First-principles data

crystal & system & method & remark & result \\
\hline
amorphous HfO$_2$ with 6.7 F atoms/nm² & F atom (bonded to Hf of the surface) of reacted ClF3 (split into ClF2 (on Hf) and F (on Hf)), adsorbed at an areal density of 0.84/nm² & PBEsol ΔSCF on r2SCAN+rVV10 geometries & not checked against measurements; one small patch, and a learned potential made the glass; the surface is metastable, as it has a lower form; other products may be lower & core-level F 1s binding-energy shift (relative to F bonded to Cl in gaseous ClF3, a mean over 3 such atoms) -3.34 eV \\
amorphous SiO2 with 4.1 OH per nm² & F atom (in a molecule with no bond to the surface; bonded to Si; accepting an H bond from O) of intact adsorbed SiMe3F, coverage 0.69 per nm² & r2SCAN ΔSCF on r2SCAN+rVV10 geometries & not checked against measurements; one small patch, and a learned potential made the glass; the surface is metastable, as it has a lower form & core-level F 1s binding-energy shift (relative to F bonded to Si in gaseous SiMe3F) -0.16 eV; initial-state part of the F 1s shift (relative to F bonded to Si in gaseous SiMe3F) 0.82 eV; final-state (screening) part of the F 1s shift (relative to F bonded to Si in gaseous SiMe3F) -0.98 eV \\